DFT results

wurtzite ZnO (P63mc, hexagonal), Cu at the Zn position neighboring Al at the Zn position, charge +1, spin 1/2, about Cs symmetry, nucleus: O with 1 Cu at 1.93 Å and 3 Zn at 1.97 to 1.99 Å, 1.93 Å from the atom with the most spin, mean of 2 alike
functional: HSE06
principal component of A(¹⁷O) with the smallest absolute value: -4.89 MHz
intermediate-magnitude principal value of the ¹⁷O hyperfine tensor: -5.53 MHz
¹⁷O A-tensor eigenvalue of largest magnitude: -34.1 MHz
A_iso^core(¹⁷O): 7.39 MHz